* trigonal CsLa2PS2 (P-3m1): hybrid DFT (HSE06) calculated band gap 1.72 eV